Calculated properties

## hexagonal WS₂ (space group P6₃/mmc, #194), sheet, 2 layers
LDA results
CBM effective mass: 0.59 m₀

## rhombohedral ordered Hg₀.₄Zn₀.₆S₀.₈Se₀.₂ (space group R3m, #160)
PBEsol results
CBM effective mass: 0.06 m₀

## Hf2SnO6, sheet
PBEsol results
CBM effective mass: 0.54 m₀

## NbSb3O10 (space group Cm)
PBE results
CBM effective mass: 0.48 m₀

## trigonal ordered Ga₀.₅Al₀.₅As₀.₅Sb₀.₅ (space group P3m1, #156)
LDA results
CBM effective mass: 0.13 m₀

## monoclinic ordered HfSnSe₁.₅S₂.₅ (space group Cm, #8)
vdW-DF-cx results
remark: doubtful
CBM effective mass: 0.50 m₀

## monoclinic ordered W₀.₂₅Mo₀.₇₅Te₀.₂₅SSe₀.₇₅ (space group Pm, #6)
LDA results
remark: doubtful
CBM effective mass: 0.60 m₀

## triclinic ordered Mg₀.₇₅Zn₀.₂₅SiN₂ (space group P1, #1)
GLLB-SC results
CBM effective mass: 0.37 m₀

## Zr2HfPbSi2O12 (space group C2)
PBE results
CBM effective mass: 2.23 m₀

## orthorhombic ordered Sb₂S₁.₅Se₁.₅ (space group Pmn2₁, #31), sheet, 1 layer
r2SCAN+D3(BJ) results
CBM effective mass: 0.25 m₀

## TiZrSnSiO8 (space group P-1)
r2SCAN results
remark: doubtful
CBM effective mass: 2.12 m₀

## tetragonal PbF₄ (space group I4/mmm, #139), sheet, 2 layers
LDA results
CBM effective mass: 0.88 m₀

## monoclinic SnPt₂S₃Se₃ (space group Cm, #8)
SCAN results
CBM effective mass: 0.49 m₀

## monoclinic InB₅N₆ (space group Cm, #8)
PBEsol results
CBM effective mass: 0.49 m₀

## monoclinic Cd₂SbPS₆ (space group Cm, #8), sheet, 1 layer
PBE+D3(BJ) results
CBM effective mass: 0.22 m₀

## monoclinic Y₂Sc₂InN₅ (space group C2/m, #12)
LDA results
CBM effective mass: 0.35 m₀

## Pb4HfZrTi2O12 (space group I4mm)
LDA+U results
remark: doubtful
CBM effective mass: 0.94 m₀

## orthorhombic ordered W₀.₂₅Mo₀.₇₅S₂ (space group Pmm2, #25)
LDA results
remark: doubtful
CBM effective mass: 0.74 m₀

## rhombohedral ordered Ga₀.₂Al₀.₈Sb (space group R3m, #160)
LDA results
CBM effective mass: 0.05 m₀

## rhombohedral Cu₃TaSeS₃ (space group R3m, #160)
PBEsol results
CBM effective mass: 1.21 m₀

## W₂MoTe₃SSe₂, sheet
PBEsol results
remark: doubtful
CBM effective mass: 0.52 m₀

## cubic Rb₄Ca₃CdCl₁₂ (space group Im3̄m, #229)
RPBE results
CBM effective mass: 0.55 m₀

## trigonal Mg₄H₂O₅ (space group P3̄m1, #164)
r2SCAN+rVV10 results
CBM effective mass: 0.42 m₀

## Bi₂Te₂S, sheet
PBE+D3(BJ) results
CBM effective mass: 0.11 m₀

## In3GaSe3S (space group Pm), sheet, 1 layer
PBE+D3(BJ) results
CBM effective mass: 0.19 m₀

## In3Al3P2As4 (space group C222)
r2SCAN results
CBM effective mass: 0.10 m₀

## orthorhombic InCr₃O₄Cl₄ (space group Fmm2, #42), sheet, 2 layers
rev-vdW-DF2 results
CBM effective mass: 1.01 m₀

## CdInGaSe4 (space group I-4)
PBE results
CBM effective mass: 0.12 m₀

## Cs2Y2Hg2Se5S (space group Amm2)
PBEsol results
CBM effective mass: 0.23 m₀

## NaAuCu2Hg2I8 (space group F222)
PBEsol results
CBM effective mass: 0.17 m₀

## tetragonal TlGaSe₂ (space group I4/mcm, #140)
RPBE results
CBM effective mass: 0.35 m₀

## tetragonal ordered Ba₁.₅Sr₀.₅AlNbO₆ (space group I4mm, #107)
rSCAN results
remark: doubtful
CBM effective mass: 0.44 m₀